Computed values

r²SCAN+rVV10 predicts that the 8-formula-unit SrTiO3 perovskite supercell with 4 Ca substituted for Sr and 4 Hf for Ti (stress-free P1 structure, one SQS configuration) (remark: not checked against measurements) has an average bond length at the Hf sites of 2.064 Å, a shortest bond distance involving hafnium of 2.028 Å, an effective coordination number (ECoN) of Hf of 6, a maximum Hf displacement from the ideal position of 0.04 Å and a maximum O displacement from the ideal position of 0.64 Å. r²SCAN+rVV10 gives tetragonal (P42/nmc) Hf0.5Zr0.5O2 with uncompensated O vacancies on 3.12% of the O sites (εxx = εyy = 0% referred to the polar phase's (111) plane, this phase's own lowest-energy orientation, one SQS realization, Hf16Zr16O62) a d_mean(Hf), bond length of 2.136 Å.